r2SCAN gives Co2Ni3In (R3m) a net magnetization of 0.9 μB per atom.